Ba2HfPdO6 (Fm-3m) was studied in optB88-vdW, where its ΔEf equals -2.76 eV per atom.
Within hybrid DFT (HSE06), Ti6O (P-31m) is found to have a ΔEf of -0.86 eV per atom.
Within DFT-LDA, Sr2LaNbO6 (Fm-3m) (remark: doubtful: it includes the strain energy of another functional's geometry) is found to have a ΔEf of -3.21 eV per atom.
Within DFT (r2SCAN), TiPt2O6 (P-31m) is found to have a ΔEf of -1.46 eV per atom.
Within DFT (PBEsol), SnPb7Si4 (P1) is found to have a ΔEf of 0.26 eV per atom.
VFe2ScN (P4/mmm) was studied in hybrid DFT (HSE06) (remark: doubtful), where its ΔEf equals -0.29 eV per atom.
Within DFT (r2SCAN), CuNiIn3 (P3m1) is found to have a ΔEf of -0.13 eV per atom.
Within hybrid DFT (HSE06), Ga2AlN2As (Imm2) (remark: doubtful: it includes the strain energy of another functional's geometry) is found to have a ΔEf of -0.46 eV per atom.
Within DFT-LDA, ZrNiP (P-6m2) is found to have a ΔEf of -1.29 eV per atom.
Within DFT (PBEsol), AuGa5Te8 (P-42m) is found to have a ΔEf of -0.25 eV per atom.
TiSi3C4 (P3m1) was studied in RPA@r2SCAN, where its ΔEf equals -0.21 eV per atom.
TaAgAl (Imma) was studied in DFT (r2SCAN), where its ΔEf equals -0.01 eV per atom.
Ge2SnTeS3 (Cm) was studied in PET-OMAD-S (machine-learned potential), where its ΔEf equals -0.24 eV per atom.
In3Al2NSb4 (R3m) was studied in SCAN+rVV10 (remark: doubtful: it includes the strain energy of another functional's geometry), where its ΔEf equals -0.03 eV per atom.
Within BEEF-vdW, YAgAu2 (I4/mmm) is found to have a ΔEf of -0.61 eV per atom.
Within r2SCAN+D3(BJ)-ATM, CdZn2In2O6 (R3m) (remark: doubtful: it includes the strain energy of another functional's geometry) is found to have a ΔEf of -1.58 eV per atom.
Within DFT (PBEsol), NaCa2AlS4 (I-42m) is found to have a ΔEf of -1.56 eV per atom.
Within DFT (PBEsol), La6P4SeS (C2/m) is found to have a ΔEf of -1.81 eV per atom.
LuTa2Ge2 (I4/mmm) was studied in hybrid DFT (HSE06) (remark: doubtful: it includes the strain energy of another functional's geometry), where its ΔEf equals -0.57 eV per atom.
VTaCN (P-6m2) was studied in BEEF-vdW, where its ΔEf equals -0.63 eV per atom.
Within HSE06+D3(BJ), HfSn2SSe5 (P3m1) (remark: doubtful: it includes the strain energy of another functional's geometry) is found to have a ΔEf of -0.85 eV per atom.
Within r2SCAN+D4, Cd3SSeTe (Cm) (remark: doubtful: it includes the strain energy of another functional's geometry) is found to have a ΔEf of -0.68 eV per atom.
Hf3STe4Se (P1) was studied in rVV10, where its ΔEf equals -0.99 eV per atom.
Within DFT (PBEsol), Ca2ZnAs2 (Cmc21) is found to have a ΔEf of -0.99 eV per atom.